Computed values

the reaction TiBr4* + SiH3* → TiBr3* + SiH3Br* on Si-terminated C54-TiSi2(111)
functional: harmonic transition-state theory on RPBE//rev-vdW-DF2
log10 of the forward rate coefficient in s⁻¹ per surface site at 200 °C, for unit coverages of the reactants: 5.8
log10 of the forward rate coefficient in s⁻¹ per surface site at 300 °C, for unit coverages of the reactants: 6.9
log10 of the forward rate coefficient in s⁻¹ per surface site at 400 °C, for unit coverages of the reactants: 7.6

t-phase ZrO2 (P42/nmc) with 3.12% Ba (cation-site basis) and 1.56% compensating O vacancies (O-site basis), Zr31BaO63 SQS supercell, one configuration, matched to the polar phase's (001) plane at -3% biaxial strain, own lowest-energy orientation
functional: r2SCAN+rVV10
effective number of nearest neighbors of Ba: 7.3
average bond length lav of Ba: 2.559 Å
effective number of nearest neighbors of Zr: 6.4
average bond length lav of Zr: 2.130 Å
effective number of nearest neighbors of O: 3.2
average bond length lav of O: 2.132 Å

F interstitial at the Σ11 (113)/[1-10] symmetric tilt GB in CoSi2 (fluorite structure), 0.94 nm² per solute atom
functional: DFT-PBEsol
remark: not checked against measurements; the fracture surfaces are metastable
change in ideal work of separation per segregant atom, Rice-Wang thermodynamic model, segregant remaining at its as-fractured site (negative if embrittling): -1.83 eV

Cu-decorated Σ7(321)/[-111] STGB in bcc-Mo, Mo-site substitution, solute areal density 2.69 nm⁻²
functional: r2SCAN + Landauer transport
remark: this method missed its lab check on pure metals' clean boundaries; may not be converged
RA_doped − RA_clean: 0.2 fΩ m²
RA: 0.967 fΩ m²
electron reflection coefficient R (mean): 53.5 %
specific Landauer conductance (per unit area): 0.5533 ×10¹⁵ S/m²

amorphous In-Ga-Zn-O (In:Ga:Zn = 1:2:1), O atom (bonded to 1 In and 2 Ga at 1.83 to 2.16 Å), defect-free, melt-quenched sample 3
functional: HSE06 on r2SCAN geometries
remark: such values missed their lab check; a learned potential made the glass
¹⁷O QCC (C_Q): 5.49 MHz

an isolated pair of neutral Mg and Ca atoms, lowest electronic state found, head-on collision, by centre-of-mass energy
functional: scalar-relativistic r2SCAN
remark: not checked against measurements
classical turning point at 1 eV: 2.551 Å
classical turning point at 3 eV: 2.101 Å
classical turning point at 10 eV: 1.579 Å
classical turning point at 30 eV: 1.246 Å
classical turning point at 100 eV: 0.910 Å
classical turning point at 300 eV: 0.628 Å

substitutional Zr_Hf defect at the (010) 180° domain wall of Pca2_1 Hf0.5Zr0.5O2, with the tetragonal pattern kept and the polar layers in register, cations ordered in planes that alternate along c, at +1% biaxial strain across the polar axis, charge 0, defect at (0, 0, 0) of the non-polar parent's cell, one defect per 53 Å² of wall
functional: r2SCAN on r2SCAN+rVV10 geometries
remark: not checked against measurements
binding energy of the defect to the domain wall, positive for attraction: 0.018 eV
absolute energy difference between the two domains: 0.001 eV

gaseous OsOF3⁺, triplet, cation of: trifluorooxoosmium
functional: r2SCAN-D4//ωB97X-D3(BJ)
triplet-to-singlet electronic energy change: 0.26 eV

amorphous In-Ga-Zn-O (In:Ga:Zn = 4:1:1), O atom (bonded to 3 In and 1 Ga; 3.35 Å from the defect) at an O vacancy (charge 0; the missing O was bonded to 3 In and 1 Zn; nearest metals In at 1.9 Å, In at 2.0 Å, In at 2.4 Å, Zn at 2.7 Å and Ga at 3.6 Å)
functional: LAK on r2SCAN geometries
remark: such values missed their lab check; a learned potential made the glass; it may ionize in a larger cell
¹⁷O QCC (C_Q): -3.10 MHz

the gas-phase reaction TiF4(AsH3) → TiF4 + AsH3
functional: ωB97M-V//PBE0-D3(BJ)
remark: not checked against measurements
BDE_298: 10.9 kJ mol⁻¹
ΔGr at 298 K and 1 bar: -24 kJ mol⁻¹
ΔGr at 500 K and 1 bar: -50 kJ mol⁻¹
ΔGr at 700 K and 1 bar: -77 kJ mol⁻¹

Al-doped HfO2/SiO2 gate stack on Si(001), Si dangling bond (backed by three Si) (charge 0; spin moment 1 μB; 0.7 Å into the Si from the Si/SiO2 interface at the channel's upper face; nearest its centre are Si at 0.0 Å, Si at 2.3 Å and Si at 2.3 Å) in a stack
functional: PBEsol on HSE06 geometries
remark: atoms' shifts narrowly missed their lab check; one small model of the interface
defect-induced initial-state Si 2p CLS of a single atom at 4.1 Å from the centre of the defect: 0.01 eV

zinc-blende SiGe, missing Ge atom, an ordered alloy, charge -1, spin 1/2, about Cs symmetry, nucleus: Si with 4 Ge at 2.40 Å, 4.1 Å from the atom with the most spin, mean of 2 alike
functional: DD-PBE0 on HSE06 geometries
remark: a lower, rearranged state exists; the state is in doubt; the ground state is unsure; the isotropic part lacks core polarization
²⁹Si isotropic hyperfine coupling constant: -11.3 MHz
²⁹Si anisotropic HFCC A_aniso (A∥ = A_iso + 2A_aniso): -2.66 MHz

amorphous gallium-zinc oxide (1:1 Ga:Zn), Ga atom (bonded to 5 O; 2.36 Å from the defect) at interstitial H (charge -1; as a hydroxyl; nearest metals Ga at 2.4 Å, Zn at 2.4 Å, Zn at 2.7 Å, Zn at 3.1 Å and Zn at 3.2 Å)
functional: HSE06 on r2SCAN geometries
remark: such values missed their lab check; a learned potential made the glass; metals trap two of the electrons, and in HSE06 such forms are almost never as stable as charge +1; includes a lasting rearrangement of the glass
⁷¹Ga quadrupole coupling C_Q (eQV_zz/h): -16.4 MHz

layered hexagonal AlN co-doped with 8.33 cat% Mg and 4.17 cat% Ta, held flat, fully relaxed Al42Mg4Ta2N48 supercell, one special quasi-random structure
functional: r2SCAN+rVV10
remark: not checked against measurements
total energy relative to the wurtzite structure: 164.2 meV per formula unit

Os on Mo's site in free-standing monolayer 2H-MoSe2
functional: DFT-HSE06
remark: a hybrid suits the metal reservoir poorly; a lower bound, as the guest's own compounds aren't counted; not checked against measurements
E_form (neutral, Mo-rich, hcp Os reservoir): 2.77 eV
E_form (neutral, Se-rich, hcp Os reservoir): 0.46 eV

the gas-phase reaction GeF4(thf) → GeF4 + THF, thf: tetrahydrofuran
functional: ωB97M-V//PBE0-D3(BJ)
remark: not checked against measurements
BDE_298: 58.0 kJ mol⁻¹
ΔGr at 298 K and 1 bar: 12 kJ mol⁻¹
ΔGr at 500 K and 1 bar: -20 kJ mol⁻¹
ΔGr at 700 K and 1 bar: -52 kJ mol⁻¹